The reaction O-AlMe2* + H2O → O-AlMe(OH)* + CH4 (co-reactant's ligand exchange; following O-H* + AlMe3 → O-AlMe2* + CH4; the grafted Al is bonded to one O and one OH of the surface) on SiO₂(101) surface (α-cristobalite) bearing 4.9 OH/nm² as single silanols (periodic surface cell, 1.63 nm²) was studied in transition-state theory on ωB97M-V//r2SCAN+rVV10 (remark: r2SCAN+rVV10 missed its lab check on barriers), where its log10 of the rate of crossing the barrier in s⁻¹ (from the gas at 1 Torr, per free site, 200 °C) equals 1.5, its log10 of the rate of crossing the barrier in s⁻¹ (from the gas at 1 Torr, per free site, 300 °C) equals 1.6, its log10 of the rate of crossing the barrier in s⁻¹ (from the gas at 1 Torr, per free site, 400 °C) equals 1.7, its log10 of the rate constant of crossing the barrier in s⁻¹ (from the adsorbed state, 100 °C) equals 0.1, its log10 of the rate constant of crossing the barrier in s⁻¹ (from the adsorbed state, 200 °C) equals 2.5 and its log10 of the rate constant of crossing the barrier in s⁻¹ (from the adsorbed state, 300 °C) equals 4.1. The reaction SiH3CH3(g) → SiH3* + CH3* (dissociative adsorption; SiH3 goes to the Ge atom and CH3 to the Si atom) at the two atoms of one dimer (bare Si and bare Ge) on H-terminated Si(001)-(2×1) except at the reaction site (periodic surface cell, 2.36 nm²) was studied in transition-state theory on HSE06-D3(BJ)//r2SCAN+rVV10 (remark: r2SCAN+rVV10 missed its lab check on barriers), where its log10 of the rate of crossing the barrier in s⁻¹ (from the gas at 1 Torr, per free site, 400 °C) equals -4.3, its log10 of the rate of crossing the barrier in s⁻¹ (from the gas at 1 Torr, per free site, 600 °C) equals -3.0, its log10 of the rate of crossing the barrier in s⁻¹ (from the gas at 1 Torr, per free site, 800 °C) equals -2.0, its log10 of the rate of crossing the barrier in s⁻¹ (from the gas at 1 Torr, per free site, 1000 °C) equals -1.4, its log10 of the rate constant of crossing the barrier in s⁻¹ (from the adsorbed state, 400 °C) equals 1.9 and its log10 of the rate constant of crossing the barrier in s⁻¹ (from the adsorbed state, 600 °C) equals 4.2. Within transition-state theory on HSE06-D3(BJ)//r2SCAN+rVV10, the etch step (*Si)GeF3 + HCl(g) → *SiH + GeClF3(g) (HCl breaking the last Ge-Si back bond) on H/Si(111) at a coverage of one H on every top-layer Si atom (supercell cross-section 1.15 nm²) (remark: r2SCAN+rVV10 missed its lab check on barriers; a lower path may exist) is found to have a log10 of the rate of crossing the barrier in s⁻¹ (from the gas at 1 Torr, per free site, 25 °C) of -28.1, a log10 of the rate of crossing the barrier in s⁻¹ (from the gas at 1 Torr, per free site, 250 °C) of -14.9, a log10 of the rate of crossing the barrier in s⁻¹ (from the gas at 1 Torr, per free site, 600 °C) of -7.8, a log10 of the rate constant of crossing the barrier in s⁻¹ (from the adsorbed state, 25 °C) of -23.0, a log10 of the rate constant of crossing the barrier in s⁻¹ (from the adsorbed state, 250 °C) of -8.2 and a log10 of the rate constant of crossing the barrier in s⁻¹ (from the adsorbed state, 600 °C) of -0.3. The reaction SiH3Cl(g) → SiH3* + Cl* (dissociative adsorption) at two bonded surface atoms (bare Ge and bare Ge) on otherwise H-covered Ge(110) (1.36 nm² cell) was studied in transition-state theory on HSE06-D3(BJ)//r2SCAN+rVV10 with a CCSD(T) cluster correction (remark: r2SCAN+rVV10 missed its lab check on barriers), where its log10 of the rate of crossing the barrier in s⁻¹ (from the gas at 1 Torr, per free site, 300 °C) equals -0.4, its log10 of the rate of crossing the barrier in s⁻¹ (from the gas at 1 Torr, per free site, 400 °C) equals -0.1, its log10 of the rate of crossing the barrier in s⁻¹ (from the gas at 1 Torr, per free site, 500 °C) equals 0.2, its log10 of the rate constant of crossing the barrier in s⁻¹ (from the adsorbed state, 300 °C) equals 6.4, its log10 of the rate constant of crossing the barrier in s⁻¹ (from the adsorbed state, 400 °C) equals 7.2 and its log10 of the rate constant of crossing the barrier in s⁻¹ (from the adsorbed state, 500 °C) equals 7.8. The reaction O-Hf(C5H5)(NMe2)2* + H2O → O-Hf(C5H5)(NMe2)(OH)* + HNMe2 (co-reactant's ligand exchange; following O-H* + HfCp(NMe2)3 → O-Hf(C5H5)(NMe2)2* + HNMe2; the grafted Hf is bonded to two O of the surface) on hydroxylated monoclinic ZrO₂(1̄11) with 4.5 bridging OH/nm² (periodic surface cell, 1.33 nm²) was studied in transition-state theory on rev-vdW-DF2//r2SCAN+rVV10 (remark: r2SCAN+rVV10 missed its lab check on barriers; a higher saddle may lie on the way; the barrier may be largely the molecule's release from another site), where its log10 of the rate of crossing the barrier in s⁻¹ (from the gas at 1 Torr, per free site, 200 °C) equals 4.1, its log10 of the rate of crossing the barrier in s⁻¹ (from the gas at 1 Torr, per free site, 300 °C) equals 3.6, its log10 of the rate of crossing the barrier in s⁻¹ (from the gas at 1 Torr, per free site, 400 °C) equals 3.3, its log10 of the rate constant of crossing the barrier in s⁻¹ (from the adsorbed state, 100 °C) equals 2.3, its log10 of the rate constant of crossing the barrier in s⁻¹ (from the adsorbed state, 200 °C) equals 4.5 and its log10 of the rate constant of crossing the barrier in s⁻¹ (from the adsorbed state, 300 °C) equals 5.9. Within transition-state theory on r2SCAN+rVV10, the reaction SiHCl3(g) → SiHCl2* + Cl* (dissociative adsorption) at the two atoms of one dimer (bare Si and bare Si) on Si₀.₇₅Ge₀.₂₅(001)-(2×1) with H background coverage around the reaction site (periodic surface cell, 2.41 nm²) (remark: this method missed its lab check on barriers; one random arrangement of the alloy) is found to have a log10 of the rate of crossing the barrier in s⁻¹ (from the gas at 1 Torr, per free site, 400 °C) of 1.8, a log10 of the rate of crossing the barrier in s⁻¹ (from the gas at 1 Torr, per free site, 600 °C) of 1.7, a log10 of the rate of crossing the barrier in s⁻¹ (from the gas at 1 Torr, per free site, 800 °C) of 1.7, a log10 of the rate of crossing the barrier in s⁻¹ (from the gas at 1 Torr, per free site, 1000 °C) of 1.7, a log10 of the rate constant of crossing the barrier in s⁻¹ (from the adsorbed state, 400 °C) of 10.4 and a log10 of the rate constant of crossing the barrier in s⁻¹ (from the adsorbed state, 600 °C) of 10.7. Within transition-state theory on HSE06-D3(BJ)//r2SCAN+rVV10 with a ωB97M-V cluster correction, the etch step (*N)2(*NH)Si(OH) + H2O(g) → (*N)2Si(OH)2···*NH2 (H2O adding across the Si-N back bond (to *NH)) on NH₂/NH-terminated β-Si₃N₄(0001) (6.0 NH₂/nm², 6.0 NH/nm²) (supercell cross-section 1.50 nm²) (remark: r2SCAN+rVV10 missed its lab check on barriers) is found to have a log10 of the rate of crossing the barrier in s⁻¹ (from the gas at 1 Torr, per free site, 25 °C) of -25.8, a log10 of the rate of crossing the barrier in s⁻¹ (from the gas at 1 Torr, per free site, 250 °C) of -13.9, a log10 of the rate of crossing the barrier in s⁻¹ (from the gas at 1 Torr, per free site, 600 °C) of -7.5, a log10 of the rate constant of crossing the barrier in s⁻¹ (from the adsorbed state, 25 °C) of -23.8, a log10 of the rate constant of crossing the barrier in s⁻¹ (from the adsorbed state, 250 °C) of -8.6 and a log10 of the rate constant of crossing the barrier in s⁻¹ (from the adsorbed state, 600 °C) of -0.5. Within transition-state theory on RPBE//r2SCAN+rVV10, the etch step *Hf + *OH + HBr(g) → *Hf-Br + H2O(g) (HBr turning OH into H2O; once the site has reacted with 1 HBr) on bare monoclinic HfO2(-111) (1.31 nm² cell) (remark: not checked against measurements; the products lie above the transition state) is found to have a log10 of the rate of crossing the barrier in s⁻¹ (from the gas at 1 Torr, per free site, 600 °C) of 1.2. Within transition-state theory on rev-vdW-DF2//r2SCAN+rVV10, the reaction N2H4(g) → N2H3* + H* (dissociative adsorption; N2H3 goes to the Ga rest atom and H to the Ga adatom) at an adatom and the nearest rest atom (bare Ga and bare Ga) on GaN (0001) surface, 2×2, Ga adatoms, otherwise adsorbate-free (periodic surface cell, 1.05 nm²) (remark: r2SCAN+rVV10 missed its lab check on barriers) is found to have a log10 of the rate of crossing the barrier in s⁻¹ (from the gas at 1 Torr, per free site, 1100 °C) of 4.6, a log10 of the rate constant of crossing the barrier in s⁻¹ (from the adsorbed state, 700 °C) of 9.0, a log10 of the rate constant of crossing the barrier in s⁻¹ (from the adsorbed state, 900 °C) of 9.8 and a log10 of the rate constant of crossing the barrier in s⁻¹ (from the adsorbed state, 1100 °C) of 10.4.